When Cu2 S4 Si1 Sr1 (I-42m) is calculated with DFT-PBEsol (remark: without LO-TO splitting), the top optical phonon is 515 cm⁻¹.
We ran DFT (r2SCAN) on Sr2Mn2OSe2F2 (I4/mmm) (remark: without LO-TO splitting) and found that its top optical phonon is 432 cm⁻¹.